Au7Cu11Si2 in C2/m was studied in r2SCAN, where its bulk modulus equals 158 GPa.